Simulation summary

| Formula | System | Theory | Remark | log10(R_Ru(0001)/R_SiO₂) for uptake at 150 °C | log10(R_Ru(0001)/R_SiO₂) for uptake at 250 °C |
|---|---|---|---|---|---|
| bare Ru(0001) versus amorphous SiO2 with 4.1 OH per nm² | initial uptake of triethylaluminium after the inhibitor aniline (100 Pa; a full layer wherever it stays), precursor at 10 Pa | transition-state theory on rev-vdW-DF2//r2SCAN+rVV10 (no better than guessing on published processes) | this method missed its lab check on sticking probabilities; first steps on ideal surfaces, not a film's selectivity; one patch of a glass that a learned potential made; the slab has a lower form; this approach missed its lab check on selectivity; uptake on Ru(0001) is rough | 0.0 | 0.0 |